PBEsol run on ordered Hf0.5Ti0.5O2 (space group P-42_1m), (001) surface plane, d_slab = 18.5 Å finished: surface energy = 1.89 J/m²
PET-OMat-S (machine-learned potential) run on B4 magnesium oxide, (11-20) surface plane, d_slab = 6.6 Å finished: surface energy = 1.35 J/m² [observed: MgO (Fm-3m): surface energy 1.2 J/m² (experimental)]
PET-OMat-S (machine-learned potential) run on sinoite (disilicon dinitride oxide), (010) surface plane, d_slab = 5.5 Å finished: surface energy = 2.03 J/m²
WC run on MnFe intermetallic (space group P4/mmm), (101) surface plane, d_slab = 9.9 Å (remark: doubtful: it includes the strain energy of another functional's geometry) finished: surface energy = 3.04 J/m²
PBEsol run on lead cadmium selenide PbCdSe2 (space group R-3m), (11-20) surface plane, d_slab = 4.2 Å finished: surface energy = 0.24 J/m²
PET-OMAD-S (machine-learned potential) run on TiAl2 intermetallic (space group Cmmm), (100) surface plane, d_slab = 5.9 Å finished: surface energy = 1.85 J/m²
PBEsol run on lithium nickel oxide (LiNiO2) (space group C2/m), (100) surface plane, d_slab = 4.7 Å finished: surface energy = 0.90 J/m²
PBE run on Ge5Si2C (space group P3m1), (11-20) surface plane, d_slab = 9.4 Å (remark: doubtful: it includes the strain energy of another functional's geometry) finished: surface energy = 0.74 J/m²
PBEsol run on B33 HfNi (space group Cmcm), (010) surface, 4.9 Å film finished: surface energy = 1.88 J/m²
PBEsol run on HgZn2SeTe2 (space group Imm2), (100) surface plane, d_slab = 8.6 Å finished: surface energy = 0.26 J/m²
r²SCAN run on CoPt2Ni intermetallic (space group Pmmm), (110) surface plane, d_slab = 6.5 Å (remark: doubtful: it includes the strain energy of another functional's geometry) finished: surface energy = 1.76 J/m²
PET-OMat-S (machine-learned potential) run on cobalt monoboride (CoB) (space group Pnma), (001) surface plane, d_slab = 5.9 Å finished: surface energy = 2.85 J/m²